Simulation summary

With GGA-PBEsol, we obtain for wurtzite SiGe [P63mc] a relative energy E_rel (reference: Cm structure) of 24.48 meV/atom.